PBEsol gives La2CoNiO6 (11-20) (R-3) (5.4 Å thick) a surface formation energy of 1.03 J/m^2.
r2SCAN predicts that FeCo3Ni4 (11-20) (R3m) (3.7 Å thick) has a surface formation energy of 2.44 J/m^2.